Calculated properties

When the (110) tetragonal AgW4 surface (I4/mmm, #139) (9.1-Å-thick slab) is calculated with PBEsol, the average nearest-neighbor distance ⟨dNN⟩ is 2.562 Å, the height difference between the highest and lowest nuclei in the film is 7.765 Å and the minimum distance between any two atoms is 2.476 Å.
When a 2D sheet of hexagonal ordered AlSe0.5S0.5 (P6_3mc, #186) (1 layer thick) is calculated with r2SCAN+rVV10 (remark: doubtful), the harmonic mean of the directional hole effective masses is 2.886 m_0.
When trigonal Pb3S2Se (P-3m1, #164) is calculated with PBE, the cell volume per atom is 28 Å³/atom.
When HfMoN2 (P-6m2) is calculated with PET-MAD-S 1.6 (machine-learned potential) (remark: without LO-TO splitting), the highest phonon wavenumber at q = 0 (without LO–TO splitting) is 569 cm⁻¹.
We ran PBEsol on rhombohedral As2Ca3O8 (R-3m, #166) and found that its cell volume per atom is 13 Å³/atom.
We ran PBE on a sheet of AgP2SbSe6 (C2) (2 layers) and found that its CBM depth below vacuum is 4.1 eV.
We ran HSE06@PBE on a neutral Te-site vacancy (VTe) (site 5 of 5) in triclinic ordered Sb2Se0.5Te2.5 (P1, #1) (periodic cell with 30 atoms) and found that its calculated max. energy gap near EF is 0.680 eV and its calculated highest occupied to lowest unoccupied eigenvalue gap is 0.680 eV.
We ran r2SCAN on neutral antisite Br on the Cl sublattice (BrCl) (site 5 of 6) in monoclinic ordered RuCl1.5Br1.5 (Pm, #6) (periodic cell with 32 atoms) (remark: doubtful) and found that its DOS near EF (about ±0.4 eV) is 0.544 states/eV per atom.
When the (110) chalcopyrite-type zinc germanium diphosphide surface (5.8-Å-thick slab) is calculated with PET-OMat-S (machine-learned potential), the γ_surf is 0.8 J m-2.
We ran PBEsol on a (001)-oriented film of Co2CuNi2 (ca. 12 Å thick, in the ordered crystal's own setting, outermost Co sites occupied by Ir) and found that its net magnetization is 0.5 μB/atom.
We ran PBEsol on C substituting for N (next to 4 Si) in GeSi5N8 (R-3m) (1 in 16) (remark: doubtful) and found that its net magnetic moment of the simulation cell (spin only) is 0.121 μ_B and its largest atomic spin magnetic moment is 0.038 μ_B.
When rhombohedral C2TiW (R-3m, #166) is calculated with LDA, the DOS near EF (about ±0.2 eV) is 0.303 states/eV per atom and the mean carrier speed at the Fermi energy is 6.178 10⁵ m/s.
We ran PBEsol on trigonal ordered Cs0.5Rb0.5NaBeF4 (P3, #143) and found that its cell volume per atom is 17 Å³/atom.
When a neutral Ag self-interstitial (Ag_i) in tetragonal Ag2BaSe2 (I4/mmm, #139) (relative to the pure elements, supercell of 25 atoms) is calculated with PBE, the ΔEf is 2.0 eV.
When rhombohedral ordered Mg0.5Hg0.5S (R3m, #160) is calculated with PBE, the lattice constant a is 4.147 Å, the cell length c is 20.10 Å, the density ρ is 4.809 g/cc, the average nearest-neighbor distance ⟨dNN⟩ is 2.502 Å and the average nearest-neighbor distance around S (CN = 4) is 2.533 Å.
We ran PBEsol on the (11-20) surface of MnZnSe2 (P3m1) (4.0 Å film) and found that its average nearest-neighbor distance ⟨dNN⟩ is 2.395 Å, its height difference between the highest and lowest nuclei in the film is 2.509 Å and its minimum distance between any two atoms is 2.373 Å.
We ran PBEsol on tetragonal Al5Ni3 (P4/mmm, #123) and found that its E_f is -0.4 eV per atom.
When fcc iridium is calculated with revTPSS, the calculated band gap Eg is 0.0 eV. In experiments on it, the band gap is 0 eV (fcc, a metal, no gap).
When the (110) surface of In (Im-3m) (10.5 Å film) is calculated with LDA (remark: doubtful), the DOS near EF (about ±0.2 eV) is 0.449 states/eV per atom.
When a neutral O self-interstitial (O_i) in rutile-type zirconium(IV) oxide (periodic cell with 24 atoms) is calculated with HSE06@PBE, the calculated max. energy gap near EF is 5.677 eV and the calculated highest occupied to lowest unoccupied eigenvalue gap is 5.677 eV. Experiment gives undoped ZrO2 (phase not stated) a band gap of 5.8 eV (indirect).
When the (001) surface of CsBSe3 (P21/c) (12.2 Å film) is calculated with PBE, the average nearest-neighbor distance ⟨dNN⟩ is 2.370 Å, the height difference between the highest and lowest nuclei in the film is 12.17 Å and the minimum distance between any two atoms is 1.885 Å.
When the (111) facet of cubic Ru2P (diruthenium phosphide) (Fm-3m, #225) (9.5-Å-thick slab) is calculated with vdW-DF (remark: doubtful: it includes the strain energy of another functional's geometry), the γ_surf is 1.7 J m-2.
We ran SevenNet-l3i5+D3(BJ) (machine-learned potential) on Mg2SSe (R3m) and found that its E_f is -1.4 eV per atom.
We ran PBE on the (11-20) rhombohedral ordered ZnS0.5Se0.5 surface (R3m, #160) (5.8-Å-thick slab) and found that its γ_surf is 0.5 J m-2.